r²SCAN gives Ag2HgBr4 (I-4) a CBM effective mass of 0.30 m₀.
HSE predicts that a (110) slab of Ni₄PdPt₃ (P4mm) (thickness t = 9.5 Å) (remark: doubtful) has an electron work function of 4.81 eV.
HSE gives Al substituting for Pt in V7Pt (Im-3m) (1 in 4) a density of states within about 0.4 eV of the Fermi energy of 0.835 states/eV per atom.
MS-PBEl gives In₄Sb₃Se (I4̄2m) a density of states within about 0.4 eV of the Fermi energy of 0.290 states/eV per atom.